KHC4O4F2 in Pbcm was studied in HSE, where its calculated minimum vertical gap between the valence and conduction bands equals 4.40 eV and its calculated band gap with SOC equals 4.38 eV.
Within r²SCAN+U, Rb3CaMn2F9 in P-3m1 is found to have a calculated minimum vertical gap between the valence and conduction bands of 4.51 eV.
Hf3TeBr7 in Cm was studied in HSE, where its calculated minimum vertical gap between the valence and conduction bands equals 1.07 eV and its calculated band gap with SOC equals 0.94 eV.
Within r²SCAN+rVV10, C10H8Cl2Fe in C2/c is found to have a calculated minimum vertical gap between the valence and conduction bands of 3.06 eV.